crystal, space group, theory, result
Sr5Pt2Au, "I4/mcm, No. 140", r²SCAN, interband ε2 (3 eV) 4.9; interband ε2 (5 eV) 4.4
YNiRu2B, "P4/mmm, No. 123", r²SCAN, interband ε2 (3 eV) 18; interband ε2 (5 eV) 10
Y8BiSb3Te4, "R-3m, No. 166", r2SCAN+rVV10, interband ε2 (0.5 eV) 3.0; interband ε2 (0.75 eV) 1.4; interband ε2 (1 eV) 0.77; interband ε2 (1.25 eV) 0.64; interband ε2 (1.5 eV) 2.2; interband ε2 (2 eV) 4.7
SrRuP, "P4/nmm, No. 129", r2SCAN+rVV10, interband ε2 (3 eV) 7.6; interband ε2 (5 eV) 5.8
LaAgSn2, "Cmcm, No. 63", r²SCAN, interband ε2 (0.5 eV) 67; interband ε2 (0.75 eV) 49; interband ε2 (1 eV) 31; interband ε2 (1.25 eV) 23; interband ε2 (1.5 eV) 21; interband ε2 (2 eV) 20
YMg3Al8, "P3m1, No. 156", r²SCAN, interband ε2 (0.5 eV) 199; interband ε2 (0.75 eV) 130; interband ε2 (1 eV) 73; interband ε2 (1.25 eV) 55; interband ε2 (1.5 eV) 44; interband ε2 (2 eV) 28
Zr3Ta3N, Fd-3m, r²SCAN, interband ε2 (3 eV) 16; interband ε2 (5 eV) 9.8
CoPt, P4/nmm, r²SCAN, interband ε2 (3 eV) 13; interband ε2 (5 eV) 5.6
RuRh3In4, P4/mmm, r²SCAN, interband ε2 (3 eV) 11; interband ε2 (5 eV) 8.2
Co3Ir, P63/mmc, r²SCAN, interband ε2 (0.5 eV) 39; interband ε2 (0.75 eV) 30; interband ε2 (1 eV) 32; interband ε2 (1.25 eV) 36; interband ε2 (1.5 eV) 45; interband ε2 (2 eV) 37
Sr2PdZn4Ge3, "P-4m2, No. 115", r²SCAN, interband ε2 (0.5 eV) 36; interband ε2 (0.75 eV) 19; interband ε2 (1 eV) 17; interband ε2 (1.25 eV) 21; interband ε2 (1.5 eV) 13; interband ε2 (2 eV) 21
ordered Hf0.5Zr0.5Ge, "R-3m, No. 166", r²SCAN, interband ε2 (0.5 eV) 44; interband ε2 (0.75 eV) 34; interband ε2 (1 eV) 27; interband ε2 (1.25 eV) 24; interband ε2 (1.5 eV) 22; interband ε2 (2 eV) 21
Y3Mg8, "R-3m, No. 166", r²SCAN, interband ε2 (0.5 eV) 49; interband ε2 (0.75 eV) 39; interband ε2 (1 eV) 42; interband ε2 (1.25 eV) 28; interband ε2 (1.5 eV) 23; interband ε2 (2 eV) 19
Ca2PtCu, "P21/m, No. 11", r²SCAN, interband ε2 (3 eV) 7.6; interband ε2 (5 eV) 4.8
MgAgAl, "Imma, No. 74", r²SCAN, interband ε2 (0.5 eV) 40; interband ε2 (0.75 eV) 68; interband ε2 (1 eV) 64; interband ε2 (1.25 eV) 42; interband ε2 (1.5 eV) 44; interband ε2 (2 eV) 29
TaFe4Pt, F-43m, r²SCAN, interband ε2 (3 eV) 13; interband ε2 (5 eV) 11